Calculated properties

| formula | space group | case | theory | remark | result | expt. |
|---|---|---|---|---|---|---|
| hexagonal In1 Li2 Pb1 | P63/mmc, No. 194 | - | GGA-PBEsol | - | density of states within about 0.2 eV of the Fermi level 0.431 states/eV per atom | - |
| CsCl-type IrAl | - | - | SCAN | doubtful | density of states within about 0.2 eV of the Fermi level 0.214 states/eV per atom | - |
| 3R-niobium(IV) sulfide | - | - | DFT-LDA | - | density of states within about 0.2 eV of the Fermi level 0.858 states/eV per atom; mean Fermi velocity 2.552 10⁵ m/s | - |
| VPbS2 | P63/mmc | -3% biaxial strain in the (11-20) plane, other dimensions held | GGA-PBEsol | doubtful | density of states within about 0.2 eV of the Fermi level 0.286 states/eV per atom | - |
| La2RuAlO6 | I4/m | - | MS2 | - | density of states within about 0.2 eV of the Fermi level 0.343 states/eV per atom; spin polarisation near the Fermi level -96.78 %; largest spin moment on one atom 0.741 μB | - |
| orthorhombic Ag1 Co1 Sn2 | Pmn21, No. 31 | - | GGA-PBEsol | - | density of states within about 0.2 eV of the Fermi level 0.499 states/eV per atom | - |
| tetragonal Cu1 In1 | P4/mmm, No. 123 | optimized from a Cmmm geometry | r²SCAN | - | density of states within about 0.2 eV of the Fermi level 0.342 states/eV per atom | - |
| TaV2N3 | P-6m2 | - | rev-vdW-DF2 | doubtful | density of states within about 0.2 eV of the Fermi level 0.129 states/eV per atom | - |
| L12 Ni3Fe | - | - | GGA-PBEsol | - | density of states within about 0.2 eV of the Fermi level 0.757 states/eV per atom; mean Fermi velocity 2.875 10⁵ m/s; spin polarisation near the Fermi level -58.88 %; largest spin moment on one atom 2.828 μB; energy relative to the R-3m structure -73.36 meV/atom | ordered moment 2.97 μB (Cu3Au type (L1_2), for Fe, 298 K, neutron diffraction and magnetization) |
| cubic Hf3 N4 Ti1 | Pm-3m, No. 221 | - | r²SCAN | - | density of states within about 0.2 eV of the Fermi level 0.356 states/eV per atom | - |
| CaF2-type nickel disilicide | - | (111) in-plane biaxial strain of +2%, no out-of-plane cell relaxation | PW91 | - | density of states within about 0.2 eV of the Fermi level 0.316 states/eV per atom; mean Fermi velocity 6.892 10⁵ m/s | - |
| PdNiTe4 | P2/m | +3% biaxial strain in the (001) plane | DFT-LDA | - | density of states within about 0.2 eV of the Fermi level 0.509 states/eV per atom | - |
| rhombohedral Al1 Cr2 Sn1 Ti4 | R-3m, No. 166 | - | GGA-PBE | - | density of states within about 0.2 eV of the Fermi level 0.527 states/eV per atom | - |
| LaRhIn5 | P4/mmm | - | WC | - | density of states within about 0.2 eV of the Fermi level 0.315 states/eV per atom | - |
| L12 Pt3Sn | Pm-3m | - | optB88-vdW | - | density of states within about 0.2 eV of the Fermi level 0.292 states/eV per atom; mean Fermi velocity 2.947 10⁵ m/s; shear modulus (Hill average) 58.39 GPa; Young's modulus (Hill average) 159.5 GPa; elastic constant C11 257.9 GPa; elastic constant C12 169.1 GPa | - |
| monoclinic Ni1 Pt3 Si4 | Pm, No. 6 | - | SCAN | - | density of states within about 0.2 eV of the Fermi level 0.253 states/eV per atom | - |